Calculated properties

GaAlB2N4 (P3m1, no. 156), Pb_Ga (site 2 of 2), dopant: Pb, 25% by PBE0 (remark: doubtful) -> net μ_spin per cell 0.280 Bohr magnetons, maximum site-projected spin moment 0.102 Bohr magnetons
(100)-oriented Ti2MoAl3 surface (Cmmm, no. 65), 8.1 Å thick film by PBEsol -> surface energy γ 1.84 J/m²
MoRh2Co (I4/mmm, no. 139), neutral V_Mo, supercell of 32 atoms by PBEsol -> electronic DOS in a window of about ±0.4 eV centered on the Fermi energy 1.095 states/eV per atom, electron spin polarization in an energy window around EF -12.75 %, net μ_spin per cell 11.45 Bohr magnetons, maximum site-projected spin moment 1.363 Bohr magnetons
SrPt2In2 (P2_1/m, no. 11), La_Sr, dopant: La, 12.5% by PBEsol -> electronic DOS in a window of about ±0.4 eV centered on the Fermi energy 0.491 states/eV per atom
(110)-oriented TaNiAl2 surface (P4/mmm, no. 123), 8.0 Å thick film by r2SCAN+rVV10 -> electron work function 4.47 eV
TiAu2Cu (P4/mmm, no. 123), Pd_Au, 1 in every 16 substituted by PBEsol+DMFT -> largest local d moment surviving at long times in the paramagnet 0.477 Bohr magnetons, largest instantaneous d-shell moment m_inst 1.688 Bohr magnetons
Mg3SSe2 (Cc) by PBEsol -> V/N 24.9 Å³/atom
Ti5Ru6As (Immm, no. 71) by r2SCAN+D3(BJ) -> V/N 14.0 Å³/atom